At the DD-RSH-CAM level, $\mathrm{O_{i}}$ in β-Si$_3$N$_4$ shows a distance between O and its nearest neighbor N in the +2 charge state of 1.39 Å, a distance between O and its nearest neighbor N in the +1 charge state of 1.28 Å, a distance between O and its nearest neighbor N in the 0 charge state of 1.47 Å, a distance between O and its nearest neighbor Si in the -1 charge state of 1.75 Å and a distance between O and its nearest neighbor Si in the -2 charge state of 1.72 Å.
According to r2SCAN meta-GGA, $\mathrm{O_{i}}$ in Si$_2$CN$_4$ [No. 41] has a distance between O and its nearest neighbor N in the 0 charge state of 1.49 Å and a distance between O and its nearest neighbor Si in the -2 charge state of 1.68 Å.